DFT results

La-Au-Ga compound LaAuGa$_{6}$ (#123), pressurized to 5 GPa by hybrid DFT (HSE06) => lowest optical phonon at the zone centre (negative if imaginary) 45.79 cm⁻¹
NaYRuH$_{6}$ (sodium yttrium ruthenium hydride) (#216), biaxially strained by -2.4% in the (111) plane by DFT (r2SCAN) => lowest optical phonon at the zone centre (negative if imaginary) 168.7 cm⁻¹, mean electronic relative permittivity 4.967, long-wavelength refractive index (mean over directions) 2.229, birefringence (extraordinary less ordinary index) -0.006
Mg-Ru-Ga compound MgRuGa (#107) by DFT (r2SCAN) => lowest optical phonon at the zone centre (negative if imaginary) 169.2 cm⁻¹
Pd-Cu-Sn compound Pd$_{2}$CuSn (#139) by DFT-PBEsol => lowest optical phonon at the zone centre (negative if imaginary) 96.87 cm⁻¹
Cd6ZnTe7 (R3m) by DFT (r2SCAN) => lowest optical phonon at the zone centre (negative if imaginary) 16.88 cm⁻¹, mean lattice thermal conductivity at 300 K 3.911 W/(m K), lattice thermal conductivity across the c axis at 300 K 3.891 W/(m K), lattice thermal conductivity along the c axis at 300 K 3.952 W/(m K), mean lattice thermal conductivity at 300 K with a single isotope of each element 3.966 W/(m K)
ordered CsMgAs$_{0.5}$Sb$_{0.5}$ (#99) by N12 => lowest optical phonon at the zone centre (negative if imaginary) 52.85 cm⁻¹
Ti-Mg compound TiMg$_{2}$ (#191) by MACE-MPA-0 (machine-learned potential) => lowest optical phonon at the zone centre (negative if imaginary) -32.71 cm⁻¹
IrNiRu$_{2}$Sr$_{2}$As$_{4}$ (#21), biaxially strained by -2.4% in the (010) plane by DFT (r2SCAN) => lowest optical phonon at the zone centre (negative if imaginary) 30.53 cm⁻¹
ordered Mg$_{0.5}$Hg$_{0.5}$Se (#115), biaxially strained by +1.2% in the (001) plane by WC => lowest optical phonon at the zone centre (negative if imaginary) 37.57 cm⁻¹
Rh5Cu (P4/mmm), at 4 GPa by DFT (r2SCAN) => lowest optical phonon at the zone centre (negative if imaginary) 94.24 cm⁻¹
Zr-Nb-Zn compound ZrNbZn (#107) by hybrid DFT (HSE06) => lowest optical phonon at the zone centre (negative if imaginary) 101.6 cm⁻¹
PdCuBiO (palladium copper bismuth oxide) (#129) by DFT-PBEsol => lowest optical phonon at the zone centre (negative if imaginary) 37.29 cm⁻¹